First-principles data

Task: estimate the r2SCAN+rVV10 shifted to the HSE06 gap result for the magnesium indium tin arsenide MgIn2SnAs4 (space group No. 121).
Answer: n(0) 3.24, optical dielectric constant 10.5, n at 589 nm 3.81, optical anisotropy Δn in the long-wavelength limit 0.020, double refraction for 589 nm light 0.053 and direct optical absorption onset E_onset at 1 μm⁻¹ 0.99 eV